Calculated properties

| Formula | System | Theory | Remark | Thermodynamic energy threshold E_thr at 0 K [eV] |
|---|---|---|---|---|
| gas-phase dissociative electron attachment e⁻ + TaCl4(OMe) → TaCl4 + OCH3⁻ | - | r²SCAN-D4//ωB97X-D3(BJ) | not checked against measurements | 2.63 |
| the gas-phase dissociative electron attachment e⁻ + SOF2 → SF2⁻ + O | - | PBE0-D3(BJ)//ωB97X-D3(BJ) | not checked against measurements | 3.94 |
| electron-attachment-induced fragmentation of vapor-phase SbOBr3 into SbBr3⁻ and neutral O | - | B2GP-PLYP-D3(BJ)//ωB97X-D3(BJ) | not checked against measurements | 0.38 |
| gas-phase dissociative ionization e⁻ + Mo(NtBu)(NMe2)2 → Mo(NtBu)(NMe2) + NMe2⁺ + 2 e⁻ | - | B2GP-PLYP-D3(BJ)//ωB97X-D3(BJ) | not checked against measurements; a ground state's spin is unsure; the ion is taken intact, though it has a lower isomer | 12.25 |
| gas-phase dissociative electron attachment e⁻ + W(vinyl)Cl5 → W(vinyl)Cl4⁻ + Cl | - | B2GP-PLYP-D3(BJ)//ωB97X-D3(BJ) | not checked against measurements | -0.82 |
| gas-phase dissociative electron attachment e⁻ + CuCp(PMe3) → CuCp⁻ + PMe3 | - | ωB97M-V//ωB97X-D3(BJ) | not checked against measurements; a structure keeps a stray imaginary mode | 1.41 |
| gas-phase DEA reaction SnH2(AsH3) + e⁻ → SnH(AsH3) + H⁻ | - | r²SCAN-D4//ωB97X-D3(BJ) | not checked against measurements | 1.92 |
| electron-impact cracking of CF3CH2CH3 gas to CH3CHCF3⁺ + H + 2e⁻ | parent molecule: 1,1,1-trifluoropropane | CCSD(T)//ωB97X-D3(BJ) | - | 13.15 |